Simulation summary

1. [Sn(NH2OH)(H2O)4]2+ in water, roughly square pyramidal, singlet, ligand bound by 1 O on N, protonated at amine N; ligand, in any protonation state: hydroxylamine: ωB97M-V/SMD//B3LYP-D4 with no outer waters Wiberg bond order from Sn to the ligand's O on N 0.50, lowest Sn–H2O bond order (Wiberg) 0.15, maximum Sn–OH₂ Wiberg bond index 0.28